Calculated properties

compound & space group & theory & energy of mixing ΔE$_{mix}$ (reference states: AgFeRh$_4$Al$_2$ and AgFeRh$_4$Ga$_2$, both in space group P4/mmm) [meV atom⁻¹] & Poisson's ratio (Hill) & longitudinal sound velocity v$_l$ (polycrystalline) [km s⁻¹] & transverse wave speed c$_T$ in a polycrystalline solid [km s⁻¹] & θ$_D$^el [K] \\
\hline
ordered AgFeRh$_4$Al$_{1.5}$Ga$_{0.5}$ & I4/mmm & DFT-PBEsol & 1.867 & 0.339 & 5.605 & 2.770 & 386.9 \\